Simulation summary

formula & symmetry & system & theory & remark & result \\
\hline
Bi$_{4}$Sb$_{2}$Se$_{4}$Te$_{5}$ & Cm, monoclinic & - & TASK & - & hole effective mass m$_{h}$* harmonically averaged over directions 0.246 m0 \\
ZrRuPdGa & I$\bar{4}$m2, tetragonal & point defect Ru$_\text{Zr}$ (q = 0), 32-atom supercell, elemental reference states & r2SCAN & - & defect formation enthalpy ΔH$_{f}$ 2.58 eV \\
Cs$_{2}$TeCl$_{4}$Br$_{2}$ & I4/mmm, tetragonal & (100) face, 11.3 Å thick film & PBEsol & - & calculated E$_{g}$ 2.36 eV \\
Hf$_{2}$ZrRhAu$_{2}$Al$_{3}$ & Amm2, orthorhombic & - & PBEsol & - & volume 17.5 A^3/atom \\
BaCaScTaO$_{6}$ & F$\bar{4}$3m, cubic & - & HSE06 & - & volume 13.4 A^3/atom \\
MoAl$_{12}$ & Im$\bar{3}$, cubic & point defect Be$_\text{Al}$, 1 of 48 replaced & HSE06 & doubtful & ΔE$_{sub}$ 0.87 eV \\
YNiCuSi$_{2}$ & I$\bar{4}$m2, tetragonal & (100) face, 11.8 Å thick film & HSE03 & - & calculated E$_{g}$ 0.00 eV \\
Al$_{2}$MoO$_{6}$ & P4$_{2}$/mnm, tetragonal & (100) face, 6.7 Å thick film & PBEsol & - & E$_{surf}$ 1.23 J/m^2 \\
RbBa$_{2}$TaO$_{5}$ & Immm, orthorhombic & (100) face, 6.1 Å thick film & PBEsol & - & electron affinity χ 1.41 eV \\
KLiO & Cmce, orthorhombic & (010) face, 9.5 Å thick film & PBEsol & - & calculated direct gap E$_{g}$,dir 1.795 eV \\
Co$_{11}$Si$_{5}$ & Pm$\bar{3}$m, cubic & - & r2SCAN & doubtful & volume 10.6 A^3/atom \\
Ca$_{2}$Mn$_{2}$P$_{2}$N & C2/m, monoclinic & - & MACE-MPA-0 (machine-learned potential) & - & volume 15.9 A^3/atom \\
L10 NiPt & P4/mmm, tetragonal & point defect Ge$_\text{Pt}$, 1 of 16 replaced & vdW-DF-cx & - & density of states within about 0.4 eV of the Fermi energy 1.525 states/eV per atom; spin polarization around the Fermi energy -30.73 %; total spin moment m$_{s}$ of the cell 13.78 μB; highest spin moment of any atom 0.649 μB \\
Sc$_{2}$Te & I4/mmm, tetragonal & point defect Y$_\text{Sc}$ (5-fold site), 1 of 20 replaced & r2SCAN & - & a-axis lattice constant 4.122 Å; length of lattice vector c 16.18 Å; average distance from the dopant site to its 5 nearest neighbors 3.044 Å; change in cell volume per atom 1.183 % \\
K$_{4}$AuCuAs$_{2}$ & C2/m, monoclinic & - & HSE06 & - & calculated width of the largest electronic gap close to E$_{F}$ 1.699 eV; calculated energy gap between occupied and unoccupied states 1.699 eV \\
HfSe$_{5}$ & Cmcm, orthorhombic & - & BEEF-vdW & - & formation energy from the elements -0.65 eV/atom \\
B2CSe & I-42d & - & DD-r²SCANH & - & median energy of optical excitations 7.634 eV \\
D03-ordered triiron aluminide & - & point defect Zr$_\text{Al}$, 1 of 8 replaced & PBEsol+DMFT & - & maximum PM-phase persistent d-shell moment 2.346 μB; maximum equal-time d-shell moment 2.632 μB \\
GaIn$_{5}$P$_{3}$Sb$_{3}$ & Pmm2, orthorhombic & - & HSE06 & - & calculated E$_{g}$ 0.29 eV \\
Sc6PAs5 & C2/m & - & r2SCAN & - & formation energy from the elements -1.63 eV/atom \\
BaNi3 & R-3m & (11-20) surface, 12.2 Å film & BEEF-vdW & - & density of states within about 0.2 eV of the Fermi energy 1.189 states/eV per atom \\
AgCu$_{2}$ & P$\bar{3}$m1, trigonal & (11$\bar{2}$0) face, 5.4 Å thick film & SG4 & - & E$_{surf}$ 1.48 J/m^2 \\
Ni$_{3}$Sn & Pmmn, orthorhombic & (001) face, 4.5 Å thick film & PBEsol & - & density of states within about 0.2 eV of the Fermi energy 1.386 states/eV per atom \\
rhombohedral holmium oxyfluoride & - & - & PBEsol & - & magnetization M 1.33 μB/atom \\
Pt$_{3}$SSe$_{2}$Te$_{3}$ & Cm, monoclinic & point defect V$_\text{Se}$ (q = 0) (site 2 of 2), 27-atom supercell, elemental reference states & PET-OMAD-S (machine-learned potential) & doubtful: it includes the strain energy of another functional's geometry & defect formation enthalpy ΔH$_{f}$ 1.92 eV \\
KNa$_{2}$GaH$_{6}$ & Fm$\bar{3}$m, cubic & - & r²SCAN+D3(BJ) & doubtful: the cell and its end members may not have kept one structure & mixing energy relative to K$_{3}$GaH$_{6}$ and Na$_{3}$GaH$_{6}$ in the Fm$\bar{3}$m structure 126.5 meV per atom \\
Mg$_{9}$In$_{4}$ & I4/m, tetragonal & point defect Au$_\text{Mg}$ (site 3 of 3), 1 of 27 replaced & mBEEF & - & density of states within about 0.4 eV of the Fermi energy 0.371 states/eV per atom \\
AuAg & P$\bar{6}$m2, hexagonal & (11$\bar{2}$0) face, 5.7 Å thick film & PBEsol & - & density of states within about 0.2 eV of the Fermi energy 0.359 states/eV per atom \\
ScHfIrCu & F$\bar{4}$3m, cubic & - & r2SCAN & - & a-axis lattice constant 6.471 Å; calculated density 11.74 g/cm3; average distance from each atom to its closest neighbor 2.802 Å; smallest interatomic separation 2.802 Å \\
WAl$_{5}$ & P6$_{3}$22, hexagonal & point defect Pt$_\text{Al}$ (site 3 of 3), 1 of 30 replaced & HSE06 & - & ΔE$_{sub}$ -1.45 eV \\
RbMnSe$_{2}$ & I$\bar{4}$m2, tetragonal & (100) face, 5.9 Å thick film & HSE06 & - & magnetization M 1.00 μB/atom \\
HfTi2VO8 & Cm & neutral Ti vacancy (6-fold site), 36-atom cell & r2SCAN & - & total spin moment m$_{s}$ of the cell 1 μB; highest spin moment of any atom 0.735 μB \\